KNaTaNbO₆ [R3m] was studied in MACE-MPA-0+D3(BJ) (machine-learned potential), where its formation energy from the elements equals -2.74 eV atom⁻¹.
rock-salt NbC was studied in LDA (remark: doubtful: it includes the strain energy of another functional's geometry), where its formation energy from the elements equals -0.62 eV atom⁻¹. Measurements on it find a formation enthalpy of -140.6 kJ/mol, or -0.7286 eV/atom (face-centred cubic).
Zr₂GeSi₃O₁₂ [P2] was studied in r2SCAN, where its formation energy from the elements equals -2.96 eV atom⁻¹.
Ba2SrTi3O9 [Cmmm] was studied in r2SCAN, where its formation energy from the elements equals -3.46 eV atom⁻¹.
Within PBE, Ir4NiPd3Ge3Si5 [Pm] (remark: doubtful: it includes the strain energy of another functional's geometry) is found to have a formation energy from the elements of -0.52 eV atom⁻¹.
bulk Janus 3R-MoSSe was studied in r²SCAN+rVV10 (remark: doubtful: it includes the strain energy of another functional's geometry), where its formation energy from the elements equals -0.89 eV atom⁻¹.
NiZnGaBi intermetallic [P3m1] was studied in LDA, where its formation energy from the elements equals -0.08 eV atom⁻¹.
SbBr₃ [C2/m] was studied in PBE+D3(BJ), where its formation energy from the elements equals -0.84 eV atom⁻¹. Measurements on SbBr3 (orthorhombic) find a formation enthalpy of -259.4 kJ/mol, or -0.6721 eV/atom (298 K).